| Crystal | Symmetry | System | Theory | Remark | Result |
|---|---|---|---|---|---|
| Li2PdSb | F-43m, No. 216 | neutral Sb-site vacancy (V_Sb), 32-site supercell | GGA-PBEsol | - | density of states within about 0.4 eV of the Fermi level 0.319 states/eV per atom |
| Fe2Co2PtNi3 | Pmm2, No. 25 | neutral Co-site vacancy (V_Co) (next to 2 Co, 4 Fe, 4 Ni and 2 Pt), 32-site supercell | r2SCAN+rVV10 | - | density of states within about 0.4 eV of the Fermi level 0.627 states/eV per atom; spin polarisation near the Fermi level -58.21 %; net spin moment of the cell 47.48 μB; largest spin moment on one atom 3.286 μB |
| SrMgAu2Ga2 | P-3m1 | - | r2SCAN+SOC | doubtful | density of states within about 0.4 eV of the Fermi level 0.361 states/eV per atom |
| HfSe3 | P2_1/m, No. 11 | Be at the Se position (Be_Se) (site 3 of 3), on 1 of 24 sublattice sites | rVV10 | - | density of states within about 0.4 eV of the Fermi level 0.144 states/eV per atom |
| ZrTi6Sb6 | P6/mmm, No. 191 | - | vdW-DF2 | - | density of states within about 0.4 eV of the Fermi level 0.623 states/eV per atom |
| VSe2 | P-6m2, No. 187 | As at the Se position (As_Se) (site 1 of 4), on 1 of 24 sublattice sites | rVV10 | - | density of states within about 0.4 eV of the Fermi level 0.487 states/eV per atom; spin polarisation near the Fermi level -39.58 %; net spin moment of the cell 10.14 μB; largest spin moment on one atom 0.916 μB |
| Hf3Zr3MnSn2 | P-62m, No. 189 | - | SCAN+rVV10 | - | density of states within about 0.4 eV of the Fermi level 0.959 states/eV per atom |
| Cu2BiO4 | C2/c | Si substituting for Bi, 1 in 4 | GGA-PBEsol | doubtful: it relaxed to a cell whose proportions differ from the given one's by over 8% | density of states within about 0.4 eV of the Fermi level 0.412 states/eV per atom; spin polarisation near the Fermi level 2.37 %; net spin moment of the cell 2.837 μB; largest spin moment on one atom 0.372 μB |
| IrAg8 | I4/mmm | neutral Ag vacancy (next to 11 Ag and 1 Ir), 27-atom cell | BEEF-vdW | - | density of states within about 0.4 eV of the Fermi level 0.483 states/eV per atom |
| Zr4C3P | P63/mmc | - | GGA-PBEsol | - | density of states within about 0.4 eV of the Fermi level 0.235 states/eV per atom |
| TiNb2Pt | P4_2/mmc, No. 131 | W at the Ti position (W_Ti), on 1 of 8 sublattice sites | r²SCAN | - | density of states within about 0.4 eV of the Fermi level 0.856 states/eV per atom |
| Sb2AsS2 | C2/m, No. 12 | - | vdW-DF-cx | - | density of states within about 0.4 eV of the Fermi level 0.040 states/eV per atom |